Simulation summary

## BiSbTe₂ (P3m1)
MACE-MPA-0+D3(BJ) (machine-learned potential) results
elastic modulus C44: 26.37 GPa
Poisson's ratio (Voigt–Reuss–Hill average): 0.311

## β′-CdAg
DFT (PBEsol) results
elastic modulus C44: 57.97 GPa
Poisson's ratio (Voigt–Reuss–Hill average): 0.399

## In4GaAlN6 (P3m1)
PET-OMat-S (machine-learned potential) results
elastic modulus C44: 57.17 GPa

## Ag₃Pd₃Sn₂ (P6̄m2)
MACE-MPA-0 (machine-learned potential) results
elastic modulus C44: 22.27 GPa
Poisson's ratio (Voigt–Reuss–Hill average): 0.373
vL (polycrystal): 3.598 km/s
polycrystalline transverse sound velocity: 1.621 km/s
Debye temperature from elastic constants: 208.4 K